Calculated properties

| crystal | case | theory | remark | result |
|---|---|---|---|---|
| thermal CoSi ALD with [Co(acac)2] as the precursor followed by SiHCl3 and then H2 as co-reactants on the mixed Co–Si termination of CoSi(100) | doses: 10 Pa for 2 s then 100 Pa for 10 s then 100 Pa for 10 s, with 5 s purges, acac: acetylacetonate | a mean-field microkinetic model on RPBE//rev-vdW-DF2 (worse than guessing on published processes) | this model missed its lab check; growth from the precursor alone may be false; the model has no sink for the precursor's carbon, so any that stays limits growth; some by-products' volatility is assumed; no growth of CoSi; that may be false, as this functional puts deposition too far uphill | net Co growth per cycle (100 °C) 0.00 atoms/nm²; net Si growth per cycle (100 °C) 0.00 atoms/nm²; net Co growth per cycle (200 °C) 0.00 atoms/nm²; net Si growth per cycle (200 °C) 0.00 atoms/nm²; net Co growth per cycle (300 °C) -0.064 atoms/nm²; net Si growth per cycle (300 °C) -0.064 atoms/nm² |
| thermal ALD cycle Co(CO)3(NO) / purge / CH3OH / purge for Co on Co(0001) | doses: 10 Pa for 2 s then 100 Pa for 10 s, with 5 s purges | a mean-field microkinetic model on rev-vdW-DF2 (worse than guessing on published processes) | this model missed its lab check; may miss an oxide, with no Hubbard U; the model has no sink for the precursor's carbon, so any that stays limits growth; unlimited, CVD-like growth from an endless supply of gas, with solid CoN (which is unstable to its elements at 300 °C, and so stands for an impure film) favoured | net Co growth per cycle (300 °C) 37 atoms/nm²; net Co growth per cycle (400 °C) 1700 atoms/nm² |
| Co(CO)3(NO)/Si2H6 thermal ALD of CoSi2 (Co(CO)3(NO) dosed first) on Si-terminated CoSi2(111) | doses: 10 Pa for 2 s then 100 Pa for 10 s, with 5 s purges | a mean-field microkinetic model on rev-vdW-DF2 (worse than guessing on published processes) | this model missed its lab check; the model has no sink for the precursor's carbon, so any that stays limits growth; saturation is unsure, as dense layers rebuild the surface; no growth of CoSi2, with solid SiO2 favoured; that may be false, as this functional puts deposition too far uphill | net Co growth per cycle (100 °C) 0.00 atoms/nm²; net Si growth per cycle (100 °C) 0.00 atoms/nm² |